We ran RPBE on r2SCAN geometries on Ru migration by the vacancy mechanism in TaN [P-6m2] (on N's site, paired with a vacancy of N, rich limits set by the pure elements or spontaneous vacancies, ignoring other compounds) (remark: the same calculation in r2SCAN missed its lab check; may not be converged with the cell's size; diffusion in real samples may be far faster) and found that its activation energy of diffusion with equilibrium vacancies, Ta-rich is 3.76 eV and its activation energy of diffusion with equilibrium vacancies, N-rich is 5.65 eV.